Task: estimate the scalar-relativistic CCSD(T) result for an isolated pair of neutral Sc and Zr atoms (lowest electronic state found, relative to the separate atoms) (remark: not checked against measurements).
Answer: two-body interaction energy at 0.9 Å separation 195.6 eV, two-body interaction energy at 1 Å separation 125.1 eV, two-body interaction energy at 1.1 Å separation 80.58 eV, two-body interaction energy at 1.2 Å separation 52.25 eV, two-body interaction energy at 1.3 Å separation 33.72 eV and two-body interaction energy at 1.4 Å separation 21.44 eV

Q: What does harmonic transition-state theory on RPBE//rev-vdW-DF2 give for the reaction SiCl2SiCl3* → SiCl3* + SiCl2* on Si-terminated PtSi(011) (axes b < a < c) (remark: the saddle is mainly another motion than the bond's breaking; further bonds break past the saddle)?
A: The lg(k$_{fwd}$/s⁻¹) at 200 °C is 1.9, the lg(k$_{fwd}$/s⁻¹) at 300 °C is 3.7, the lg(k$_{fwd}$/s⁻¹) at 400 °C is 5.0 and the log10 of the reverse rate constant in s⁻¹ at 300 °C, per site at unit coverages is 0.8.

Q: What does rev-vdW-DF2 give for Mo in place of one Si atom in the top plane of the Si-terminated MnP-type RhSi(011) surface (axes b < a < c) (remark: magnetic, but relaxed without spin)?
A: The z(Mo) − z(top atoms of clean surface) is 0.44 Å, the off-centre displacement of the molybdenum atom is 0.47 Å, the distance from the molybdenum atom to its nearest rhodium neighbor is 2.49 Å, the distance from the molybdenum atom to its nearest silicon neighbor is 2.66 Å, the Bader net atomic charge Q(Mo) is 0.65 e and the maximum atomic displacement d$_{max}$ in the host is 0.12 Å.

Q: What does r²SCAN+rVV10 give for an O atom (bonded to H and C) of gaseous 2,2,2-trifluoroethanol (CF3CH2OH) (isolated molecule)?
A: The O-H bond distance is 0.96 Å and the O-C bond distance is 1.40 Å.

Q: What does optB88-vdW//rev-vdW-DF2 give for the surface reaction Ru(CH$_{2}$CHCHCH$_{2}$)_ads → Ru(CH$_{2}$CHCHCH)_ads + H_ads on single-crystal Ru(10-15) (remark: this method puts whole depositions too far uphill)?
A: The surface reaction energy ΔE, each adsorbate in its own cell is -0.21 eV.

Q: What does DFT (r2SCAN) give for the O primary knock-on atom (PKA) in cubic MgO (space group Fm-3m) (bonded to 6 Mg, 184-atom cell at 0 K, kicked about 3° off [211], 33° from pointing at a bonded neighbour, on a line that passes 1.1 Å from the Mg atom 1.8 Å ahead, one trajectory after a recoil of 74 eV) (remark: not checked against measurements; the pseudopotentials are a few % off in the closest collision)?
A: The maximum potential energy along the trajectory relative to the perfect crystal is 51.34 eV.

Q: What does HISS give for near-interface Si dangling bond (back bonds: 2 Si, 1 O) in a HfO$_{2}$/SiO$_{2}$/Si(001) stack (0.5 Å into the Si from interface 4, the lower (001) face of Si against SiO2, total charge 0, reaction: Si-H + HCl → Si-Cl + H2) (remark: one path at one site in one model; not checked against measurements)?
A: The E(initial) w.r.t. isolated passivated site (q = 0) + gas-phase HCl is -0.26 eV, the ΔE$_{TS}$ relative to a lone neutral passivated DB and HCl gas is 0.98 eV, the energy of the final configuration relative to an isolated uncharged passivated centre and one HCl molecule in vacuum is -0.51 eV and the reaction energy for infinitely separated reactants and products is -0.73 eV.

Task: estimate the harmonic transition-state theory on r²SCAN+rVV10//rev-vdW-DF2 result for the reaction SiCl2N(CH3)2* → N(CH3)2* + SiCl2* on Si-terminated Mo3Si(110) (remark: the same calculation in rev-vdW-DF2 missed its lab check on barriers).
Answer: lg(k$_{fwd}$/s⁻¹) at 200 °C 6.7, lg(k$_{fwd}$/s⁻¹) at 300 °C 7.9, lg(k$_{fwd}$/s⁻¹) at 400 °C 8.7 and log10 of the reverse rate constant in s⁻¹ at 300 °C, per site at unit coverages 10.8

Q: What does r²SCAN+rVV10 give for a surface Cu atom (bonded to 9 Cu, and to I of the adsorbate; level with the adsorbate-free surface's top heavy atom; one of 10 alike) beside reacted SnI4 (split into I2Sn (on Cu) and 2 × I (on Cu)) on clean Cu(111) surface (coverage 1.14 per nm²) (remark: other products may be lower)?
A: The Cu-Cu bond length (min) is 2.49 Å, the maximum bond distance r$_{max}$(Cu–Cu) is 2.53 Å and the surface–adsorbate Cu–I bond length is 2.72 Å.

Q: What does hybrid DFT (HSE06) give for La on Hf's site in HfSiO4 (space group I41/amd) (in its lowest form at each charge) (remark: not checked against measurements)?
A: The E(+1/0) - E$_{VBM}$ is 0.32 eV, the rate of change with pressure of E$_{T}$ − E$_{V}$ for the (+1/0) level is -5 meV/GPa and the pressure coefficient of E$_{C}$ − ε(+1/0) is 29 meV/GPa.

Q: What does ωB97X-D3(BJ) give for the insertion reaction NbI$_{5}$ + SiH$_{2}$ → Nb(SiH$_{2}$I)I$_{4}$ in the gas phase?
A: The distance between the Nb and I atoms of the reacting bond in the first reactant is 2.60 Å, the Nb-I Mayer BO (reacting bond, reactant 1) is 1.27 and the Hirshfeld charge q_Nb in reactant 1 is 0.46 e.

Q: What does LAK on r²SCAN geometries give for an O atom (neighbours Ga at 1.86 Å (which has 4 O), Zn at 2.01 Å (4 O), In at 2.14 Å (5 O), In at 2.28 Å (5 O); 2.78 Å from the defect) at an O vacancy holding one H (charge +1; as H on metal; the missing O was bonded to 3 In and 1 Ga; nearest metals In at 2.2 Å, In at 2.2 Å, In at 2.3 Å, Ga at 2.4 Å and In at 3.1 Å) in amorphous InGaZnO_x (In/Ga/Zn molar ratio 4/1/1) (remark: such values missed their lab check; a learned potential made the glass)?
A: The ¹⁷O C_Q is -2.85 MHz and the electric field gradient asymmetry parameter is 0.54.

Q: What does r²SCAN-D4/SMD//B3LYP-D4 give for the aqueous reaction H3PO4 + SiH(OH)(SiH3)2 → P(O)(OH)2(OSiH(OH)(SiH3)) + SiH4 (undissociated molecules at 1 mol/L in pure water, no explicit solvent) (remark: checked against only a few measurements)?
A: The reaction free energy at 25 °C is -95.1 kJ mol⁻¹.

Q: What does RPBE on r²SCAN geometries give for Si diffusion by exchange with a vacancy in cubic HfN (space group Fm-3m) (on Hf's site, paired with a vacancy of Hf) (remark: not checked against measurements)?
A: The impurity–vacancy binding energy (positive if attractive) is 0.29 eV.

Q: What does CCSD(T)//ωB97X-D3(BJ) give for electron attachment to an isolated ZrO(OH)$_{2}$ molecule with dissociation into neutral ZrO(OH) and the OH⁻ anion (remark: not checked against measurements)?
A: The thermochemical threshold at 0 K is 3.49 eV.

Task: estimate the DFT (r2SCAN) result for the cubic stacking band of 4 layers on (0001) in hexagonal Be (space group P6$_{3}$/mmc) (both faces together) (remark: rough).
Answer: dilatation normal to the fault plane 0.13 Å